Computed values

## MnAl5(10-10) in P-62m, 4.0 Å thin film
DFT-PBEsol results
remark: doubtful
surface energy: 1.44 J/m²

## MgInBi in F-43m, (110) surface, 5.0 Å film
DFT-r2SCAN results
remark: doubtful: the gap is so narrow that the bands may be crossed or inverted
calculated smallest direct gap: 0.411 eV

## CrMn2Ni(110) in P4/mmm, 4.1 Å thin film
PET-OMat-S (machine-learned potential) results
surface energy: 2.00 J/m²

## La2CrNiO6 in R-3
MACE-MPA-0 (machine-learned potential) results
highest zone-centre vibration of the computed cell: 538.6 cm⁻¹
energy of mixing from LaNiO3 and LaCrO3 in the R-3c structure: -21.70 meV/atom

## Sn3SeTe2 in P-3m1, Cl substituting for Se, 1 in 4
DFT (LDA) results
remark: doubtful
net spin moment of the cell: 0.000 μB
largest spin moment on one atom: 0.000 μB

## RhNi3Si2 in Pmc21, (010) surface, 20.7 Å film
DFT-r2SCAN results
mean distance to the nearest neighbour: 2.275 Å
distance between the film's outermost nuclei: 19.27 Å
shortest distance between two atoms: 2.189 Å

## BaPtNiAl5 in Imm2, (100) surface, 6.2 Å film
WC results
density of states within about 0.2 eV of the Fermi level: 0.598 states/eV per atom

## Rb2AgAuH6 in I4/mmm, (100) surface, 5.8 Å film
DFT-HSE06 results
calculated smallest direct gap: 4.077 eV

## CoO2, Pd incorporated on the Co sublattice in a sheet, 1 out of 12
DFT-HSE06 results
net spin moment of the cell: 11 μB
largest spin moment on one atom: 1.107 μB

## In4AlSb5 in I-4
DFT-r2SCAN results
calculated widest gap near the Fermi level: 0.423 eV
calculated gap between filled and empty levels: 0.423 eV

## AuAg6Zn2, (110) slab, ~11 Å thick, indexed on the ordered crystal's axes, outermost Ag replaced by Cu
DFT-PBEsol results
remark: doubtful: the cells may differ in a second way, such as a distortion that only some of them made, so their differences needn't come from the stated change
work function: 4.65 eV

## Ba2TlNbO6 in R-3, neutral O vacancy defect, 30-atom supercell, elemental reference states
SOGGA11 results
remark: doubtful: it includes the strain energy of another functional's geometry
defect formation energy: 1.67 eV

## Ti4NbCN4(001) in I4/mmm, 10.6 Å thin film
DFT-r2SCAN results
mean distance to the nearest neighbour: 2.083 Å
distance between the film's outermost nuclei: 8.675 Å
shortest distance between two atoms: 1.981 Å

## IrSn in P-3m1, Ta incorporated on the Sn sublattice, 1 out of 18
DFT-r2SCAN results
lattice constant a: 3.990 Å
lattice constant c: 5.627 Å
mean distance from the doped site to its 6 nearest neighbours: 2.627 Å
change in volume per atom: -0.077 %

## In4Ga4SSe7 in P1
HSE06+D3(BJ) results
calculated widest gap near the Fermi level: 1.422 eV
calculated gap between filled and empty levels: 1.422 eV

## Hf2Pt2S3Se5 in Cm
PET-OMat-S+D3(BJ) (machine-learned potential) results
volume: 21.4 Å³ per atom

## Ti2Ru2NiAl in P3m1, neutral Al on the Ti site (next to 3 Al, 3 Ni, 5 Ru and 3 Ti), 36-atom supercell, elemental reference states
DFT-r2SCAN results
defect formation energy: -0.43 eV

## CrPt6Ga in P4/mmm, Mn substituting for Ga, 1 in 4
DFT-r2SCAN results
substitution energy: -0.25 eV

## LiTaCoGa in F-43m, Nb substituting for Ta, 1 in 8
MACE-MPA-0 (machine-learned potential) results
substitution energy: -0.18 eV

## LaSbP2(010) in Cm, 7.9 Å thin film
DFT-PBEsol results
remark: doubtful: the gap is so narrow that the bands may be crossed or inverted
calculated band gap: 0.03 eV

## scheelite-type ScVO4(001), 5.3 Å thin film
DFT-r2SCAN results
surface energy: 0.66 J/m²

## LiF2H in P63/mmc, neutral H self-interstitial, supercell of 32 atoms
DFT-r2SCAN results
largest shift of a host atom: 0.111 Å

## Li3SbS4 in I-42m
DFT-r2SCAN results
lattice constant a: 5.654 Å
lattice constant c: 10.91 Å

## Ba2MgO3 in C2/c, (001) surface, 6.2 Å film
r²SCAN+D3(BJ) results
calculated band gap: 3.00 eV

## Li2BaSiSSe3 in Cm
DFT-HSE06 results
calculated band gap: 2.95 eV

## Sb2S3 in P-1, ultrathin sheet, 2L
HSE06+D3 results
ionization potential: 6.08 eV

## Tl2AlGaSe4 in I-42m
r²SCAN+rVV10 results
bulk modulus: 35 GPa

## 1T-TaS2
r²SCAN+D3(BJ)-ATM results
density of states within about 0.4 eV of the Fermi level: 0.461 states/eV per atom

## Sr2PdAg3Sb4 in P-4m2, neutral Ag-on-Sb antisite (site 3 of 3), 40-atom cell, from the pure elements
PET-MAD-S 1.6 (machine-learned potential) results
defect formation energy: 1.32 eV

## Sr2UCu2S5 in C2/m, neutral Cu vacancy defect, supercell of 30 atoms
CAM-B3LYP results
calculated gap between filled and empty levels: 2.886 eV
net spin moment of the cell: 5 μB
largest spin moment on one atom: 1.827 μB

## Tl5Cl3Br2(010) in C2/m, 4.4 Å thin film
vdW-DF2 results
remark: doubtful: it includes the strain energy of another functional's geometry
surface energy: 0.18 J/m²

## InBi2Se4 in R-3m, ultrathin sheet, 1-layer-thick film
rVV10 results
density of states within about 0.2 eV of the Fermi level: 0.690 states/eV per atom